{"formula": "beta-Si3N4", "sg": "#176", "case": "(0001) facet, 5.9 Å slab", "experiment": "Si3N4 (phase not stated): mean surface energy 1.8 J/m² (powder, clean, not oxidised)", "xc": "PET-OMat-S (machine-learned potential)", "surface energy [J/m²]": 2.61}
{"formula": "AlB2-type NbB2", "sg": "P6/mmm", "case": "(11-20) surface, 10.8 Å film", "xc": "PBEsol", "surface energy [J/m²]": 2.96}
{"formula": "fcc Cu", "case": "(111) facet, 4.1 Å slab", "experiment": "Cu (fcc, Fm-3m): mean surface energy 1.7 J/m²", "xc": "PET-OMat-S (machine-learned potential)", "surface energy [J/m²]": 1.44}
{"formula": "rock-salt TiC", "case": "(001) facet, 10.7 Å slab", "experiment": "TiC (Fm-3m): mean surface energy 1.19 J/m² (polycrystal)", "xc": "vdW-DF-C09", "remark": "doubtful: it includes the strain energy of another functional's geometry", "surface energy [J/m²]": 2.25}
{"formula": "TiMoC", "sg": "P3m1", "case": "(11-20) surface, 7.5 Å film", "xc": "PBE", "remark": "doubtful: it includes the strain energy of another functional's geometry", "surface energy [J/m²]": 3.00}
{"formula": "fluorite-type CoSi2", "sg": "#225", "case": "(110) facet, 7.5 Å slab", "xc": "r2SCAN", "surface energy [J/m²]": 1.94}
{"formula": "B1 PbS", "case": "(001) facet, 6.0 Å slab", "xc": "r2SCAN", "surface energy [J/m²]": 0.14}
{"formula": "wurtzite CuCl", "case": "(10-10) facet, 9.9 Å slab", "xc": "BLYP", "remark": "doubtful: it includes the strain energy of another functional's geometry", "surface energy [J/m²]": -0.03}
{"formula": "TiTaN2", "sg": "P-3m1", "case": "(10-10) surface, 12.7 Å film", "xc": "PET-OMat-S (machine-learned potential)", "surface energy [J/m²]": 1.57}
{"formula": "zinc-blende CdS", "case": "(110) facet, 14.4 Å slab", "xc": "PBE", "remark": "doubtful: it includes the strain energy of another functional's geometry", "surface energy [J/m²]": 0.36}
{"formula": "As1 Ga3 P2", "sg": "#156", "case": "(11-20) facet, 5.8 Å slab", "xc": "PBE", "remark": "doubtful: it includes the strain energy of another functional's geometry", "surface energy [J/m²]": 0.69}
{"formula": "C2 Li1 Mo1", "sg": "#166", "case": "(11-20) facet, 6.1 Å slab", "xc": "PET-OMAD-S (machine-learned potential)", "surface energy [J/m²]": 1.33}
{"formula": "Al5PAs3Sb", "sg": "R3m", "case": "(11-20) surface, 4.0 Å film", "xc": "PET-MAD-S 1.6 (machine-learned potential)", "surface energy [J/m²]": 0.62}
{"formula": "Pb4 S2 Se1 Te1", "sg": "#12", "case": "(100) facet, 21.1 Å slab", "xc": "r2SCAN", "surface energy [J/m²]": 0.42}
{"formula": "Co1 Cr1", "sg": "#123", "case": "(110) facet, 5.2 Å slab", "xc": "MEAM (force field)", "surface energy [J/m²]": 1.97}
{"formula": "Ni1 Pd1", "sg": "#59", "case": "(100) facet, 5.4 Å slab", "xc": "EAM (force field)", "surface energy [J/m²]": 1.81}
{"formula": "Ir2 Mg1 Si1", "sg": "#225", "case": "(110) facet, 8.4 Å slab", "xc": "optB88-vdW", "remark": "doubtful: it includes the strain energy of another functional's geometry", "surface energy [J/m²]": 1.28}
{"formula": "K4 P2 Zn1", "sg": "#166", "case": "(11-20) facet, 5.7 Å slab", "xc": "LDA", "remark": "doubtful: it includes the strain energy of another functional's geometry", "surface energy [J/m²]": 0.28}
{"formula": "chalcopyrite MgSiP2", "sg": "I-42d", "case": "(110) surface, 16.2 Å film", "xc": "MACE-MPA-0 (machine-learned potential)", "surface energy [J/m²]": 0.87}
{"formula": "BeZn3S3Se", "sg": "R3m", "case": "(11-20) surface, 5.6 Å film", "xc": "LDA", "remark": "doubtful: it includes the strain energy of another functional's geometry", "surface energy [J/m²]": 0.72}
{"formula": "α-Ti2O3", "case": "(0001) facet, 9.3 Å slab", "xc": "PBE", "remark": "doubtful: it includes the strain energy of another functional's geometry", "surface energy [J/m²]": 1.70}
{"formula": "Ti3Cr3S", "sg": "Cm", "case": "(010) surface, 11.4 Å film", "xc": "PBE", "remark": "doubtful: it includes the strain energy of another functional's geometry", "surface energy [J/m²]": 1.38}
{"formula": "ramsdellite MnO2", "sg": "Pnma", "case": "(001) surface, 7.0 Å film", "xc": "PW91", "remark": "not the ground state; doubtful: it includes the strain energy of another functional's geometry", "surface energy [J/m²]": 0.73}
{"formula": "Hf1 Se4 Zr1", "sg": "#119", "case": "(100) facet, 5.3 Å slab", "xc": "PBEsol", "surface energy [J/m²]": 0.28}